Computed values

Within rev-vdW-DF2, SnCu2Mg2Sb [P-4m2, #115] (m/n superlattice, m = 1, n = 1) is found to have a density of states within about 0.4 eV of the Fermi energy of 0.259 states/eV per atom.
Within PBEsol, BiBa4Sb [P4/mmm, #123] (m/n superlattice, m = 2, n = 2) is found to have a density of states within about 0.4 eV of the Fermi energy of 0.741 states/eV per atom.